DFT (r2SCAN) predicts that an N vacancy with added 2 H near the interface of Si3N4 on the polar faces of Al0.25Ga0.75N (1.2 Å into the amorphous Si3N4 from interface 1, the metal face, (0001), of Al0.25Ga0.75N against Si3N4) (remark: one site in one model; this method missed its lab check) has a Si–H separation at charge state +1 of 1.506 Å, a ν̃_harm(Si-H), charge state +1 of 2024 cm-1, a Si-H stretch wavenumber with anharmonic correction, charge +1 of 1954 cm-1, a harmonic Si–deuterium stretch wavenumber, q = +1 of 1456 cm-1 and an anharmonic Si–D stretching-mode wavenumber (q = +1) of 1419 cm-1.

DFT (r2SCAN) predicts that N on Si's site with added H near the interface of nitrided SiO2 on Si(001) (Si side of interface 1, d = 4.2 Å) (remark: one site in one model; this method missed its lab check) has a Si–H separation at charge state 0 of 1.478 Å, a ν̃_harm(Si-H), charge state 0 of 2250 cm-1, a Si-H stretch wavenumber with anharmonic correction, charge 0 of 2175 cm-1, a harmonic Si–deuterium stretch wavenumber, q = 0 of 1619 cm-1 and an anharmonic Si–D stretching-mode wavenumber (q = 0) of 1580 cm-1.